Computed values

crystal & symmetry & functional & remark & formation energy referenced to the P3m1 phases of GaSbSe$_2$Te and GaBiSe$_2$Te [meV atom⁻¹] \\
\hline
Ga$_3$BiSb$_2$Se$_6$Te$_3$ & No. 157 & r²SCAN+rVV10 & doubtful: it includes the strain energy of another functional's geometry & -0.468 \\